Calculated properties

## orthorhombic Cd$_4$Hg$_3$Te$_7$ (Imm2, #44)
hybrid DFT (HSE06) results
theoretical largest energy gap near the Fermi level: 0.828 eV
theoretical energy gap between occupied and unoccupied states: 0.828 eV

## rhombohedral LaPt$_4$CuGa$_2$ (R$\bar{3}$m, #166), Zn on the Ga site, substituted fraction x = 1/8
DFT-LDA results
average DOS within approximately ±0.4 eV of the Fermi level: 0.427 states/eV per atom

## monoclinic ordered Sn$_{0.4}$Ge$_{0.6}$S$_{0.4}$Se$_{0.6}$ (Cm, #8), neutral missing S atom (5-fold site), periodic cell with 50 atoms
TPSSh results
remark: doubtful
theoretical largest energy gap near the Fermi level: 0.398 eV
theoretical energy gap between occupied and unoccupied states: 0.398 eV

## tetragonal WPt$_4$ (110) surface (I4/m, #87), slab thickness = 8.8 Å
DFT (PBEsol) results
theoretical bandgap: 0.00 eV

## hexagonal TaCrAlC (P$\bar{6}$m2, #187)
DFT (PBEsol) results
average DOS within approximately ±0.2 eV of the Fermi level: 0.604 states/eV per atom
spin polarisation near the Fermi level: 17.87 %
G$_H$: 126.7 GPa
E$_{VRH}$: 310.2 GPa
single-crystal elastic constant C11: 353.7 GPa
single-crystal elastic constant C12: 83.53 GPa

## GaAl4P4As (Imm2), (100) surface, 3.9 Å film
hybrid DFT (HSE06) results
theoretical minimum direct energy gap: 2.951 eV

## tetragonal TiPd$_4$Ni$_3$Ge$_4$ (001) surface (P$\bar{4}$2m, #111), slab thickness = 12.8 Å
hybrid DFT (HSE06) results
total magnetic moment per atom: 0.17 Bohr magnetons per atom

## hexagonal BaIrO$_3$ (11$\bar{2}$0) surface (P6$_3$mc, #186), slab thickness = 11.4 Å
optB88-vdW results
remark: doubtful
work function: 3.95 eV